compound	symmetry	case	theory	computed E_gap [eV]
BaSc2S4O12	P-1	on the lattice of BaSc2Se4O12	PBEsol	3.45
Fr2NaLiSe2	P-4m2	-1.5% uniaxial strain along [100]	sX-LDA	2.18
CdGeBr4	C2/m	-	HSE06	3.31
Ca2SnPbAsP	P4mm	+3% biaxial strain in the (001) plane	LDA	0.00
La3Y2LuO9	P3m1	-2.25% biaxial strain in (10-10), no Poisson relaxation	r2SCAN+rVV10	3.77
FeAgCu2	I-4m2	-	r²SCAN	0.00
Nb3VAs4Te4	C2	-	HSE06	0.00
VSe	Cmcm	uniaxially strained by +3% along [010], zero transverse strain	HSE06	2.31